Calculated properties

HfSn2S2Se4, neutral V(S) defect in a sheet, pure-element reservoirs, 27-atom supercell by PET-MAD-S 1.6 (machine-learned potential) => E_form 1.53 eV
ordered Sn0.3125Ge0.625Si0.0625 [#156], neutral V(Sn) defect (site 4 of 5), pure-element reservoirs, 48-atom supercell by PET-OMat-S (machine-learned potential) => E_form 1.54 eV
SrMg2PtGe [#107], neutral V(Ge) defect, pure-element reservoirs, 25-atom supercell by PBEsol => E_form 1.47 eV
CuGePSe [R3m], neutral Se-on-Cu antisite, 28-atom cell, from the pure elements by PBEsol => E_form 2.25 eV
ordered Sn0.4Si0.6 [#8], neutral V(Sn) defect (site 1 of 4), 30-site supercell, μ_Si at the Si-rich limit by HSE06 (remark: doubtful: it includes the strain energy of another functional's geometry) => E_form 1.73 eV
Sn2Ge5C [Pm], neutral Sn vacancy (next to 3 Ge and 1 Sn), 32-atom cell, from the pure elements by MACE-MPA-0 (machine-learned potential) => E_form 0.60 eV
Mg6CuGa2 [#189], neutral V(Ga) defect, pure-element reservoirs, 27-atom supercell by PBEsol (remark: doubtful) => E_form 0.88 eV
Rh5Pt [P-62m], neutral Rh vacancy (next to 2 Pt and 10 Rh), 36-atom cell, Rh-rich by PBEsol => E_form 1.60 eV
LiZnBO3 [#2], neutral Li(i) defect, pure-element reservoirs, 48-atom supercell by MACE-MPA-0 (machine-learned potential) => E_form -1.29 eV
ScFeGe [P4/nmm], neutral Sc vacancy, 24-atom cell, from the pure elements by r2SCAN => E_form 3.24 eV
ordered Hg0.125Zn0.875S [#156], neutral V(Zn) defect (site 2 of 7), pure-element reservoirs, 48-atom supercell by mBEEF (remark: doubtful: it includes the strain energy of another functional's geometry) => E_form 4.15 eV
Y4BiAs2Se [#10], neutral V(As) defect (site 2 of 2), pure-element reservoirs, 32-atom supercell by r2SCAN => E_form 4.45 eV
Tl2MnSnTe4 [#121], neutral V(Mn) defect, pure-element reservoirs, 32-atom supercell by SevenNet-l3i5 (machine-learned potential) (remark: not the ground state) => E_form 0.53 eV
La2Pt3Zn4In [#115], neutral In(La) defect, pure-element reservoirs, 30-atom supercell by PET-MAD-S 1.6 (machine-learned potential) => E_form 2.55 eV
YScNb2Ge2 [#99], neutral H(i) defect, pure-element reservoirs, 24-atom supercell by PBEsol => E_form -0.92 eV
Ga7Al3 [P-1], neutral Ga vacancy (site 1 of 4), 30-atom cell, Ga-rich by r2SCAN => E_form -0.16 eV
SrCrF5 [#15], neutral V(F) defect (site 1 of 3), pure-element reservoirs, 28-atom supercell by PBEsol => E_form 4.99 eV
Co2Al5 [P63/mmc], neutral Al-on-Co antisite (6-fold site), 28-atom cell, Co-rich by r2SCAN => E_form 4.35 eV
CaPd3S4 [#223], neutral V(Pd) defect, pure-element reservoirs, 32-atom supercell by PBEsol => E_form 2.40 eV
Ag14GaGe [#38], neutral Ga(i) defect, pure-element reservoirs, 32-atom supercell by r2SCAN => E_form 1.55 eV
Ba3TaSn2O9 [P4/mmm], neutral Ta interstitial, 30-atom cell, from the pure elements by r²SCAN+D3(BJ) => E_form 5.26 eV
Nb8RhCo2Sb4 [#121], neutral V(Sb) defect, pure-element reservoirs, 30-atom supercell by PBEsol => E_form 2.40 eV
Zr2TiSn2Se10 [#12], neutral V(Se) defect (next to 1 Ti and 2 Zr), pure-element reservoirs, 30-atom supercell by LDA => E_form 2.43 eV
ordered PtSSe0.75Te0.25 [#156], neutral H(i) defect, pure-element reservoirs, 36-atom supercell by HSE06 (remark: doubtful: it includes the strain energy of another functional's geometry) => E_form 0.58 eV